formula & symmetry & theory & result \\
\hline
orthorhombic Zn$_3$PdLa & Cmcm, #63 & r2SCAN & E$_f$ -0.5 eV/atom \\
triclinic Cs$_3$LaN$_{18}$ & P$\bar{1}$, #2 & r²SCAN shifted to the HSE06 gap & direct absorption edge (α = 1 μm⁻¹) 5.09 eV; computed excess of the optical onset over the energy gap 0.06 eV; direct absorption edge (α = 10 μm⁻¹) 5.20 eV; α$_{dir}$(589 nm) 0.00 per μm; maximum theoretical PV efficiency for a 0.5-micrometer-thick absorber (direct absorption only) 0.0 % \\
hexagonal Ga$_2$Au$_2$Mg & P6$_3$/mmc, #194 & r2SCAN & optical absorption per unit volume of a small spherical particle in water between 400 and 700 nm 15 μm²/μm³; optical absorption per unit volume of a small spherical particle in water between 700 and 1350 nm 3.4 μm²/μm³ \\
hexagonal Zr$_3$C$_2$P & P6$_3$/mmc, #194 & r2SCAN & volume 15 A^3/atom \\
Sr8Rh3TiO16 & I-42m & r2SCAN & degree of spin polarization of the current -100 % \\
MnNiSi2 & P21 & r2SCAN & total magnetic moment per atom 0.0 μB per atom \\
trigonal CaMnS$_2$O$_8$ & P$\bar{3}$m1, #164 & r²SCAN+U & density of states effective mass for electrons 1.8 m0; effective conduction band density of states (300 K) 6.3e+19 per cm³; energy offset of the next same-spin conduction band 0.38 eV; effective mass of holes 6.1 m0; m$_h$* (DOS) 8.8 m0; 300 K effective density of valence-band states N$_V$ 6.6e+20 per cm³ \\
kurnakovite (MgB$_3$O$_3$(OH)$_5$·5H$_2$O) & - & r²SCAN+rVV10 & energy separation between the two highest valence bands 0.01 eV \\